When Ta_Al substitution at the Σ3 (111)[1-10] STGB in CsCl-type RuAl (6.49 solute atoms per nm²) is calculated with r2SCAN (remark: the solute's site lies off the boundary plane), the minimum Ta-Ru distance is 2.59 Å, the minimum Ta-Al distance is 3.04 Å, the tantalum solute charge by Bader partitioning is 1.36 e and the change in grain boundary normal expansion with respect to the clean boundary is 0.21 Å.